DFT results

Task: estimate the rVV10 result for a nanosheet of Mo2S3Te in C2/m, #12 (N = 2 layers).
Answer: electron affinity 5.0 eV

Task: estimate the EV93 result for a sheet of SbSeCl in P21/m (3 layers).
Answer: electron affinity 4.4 eV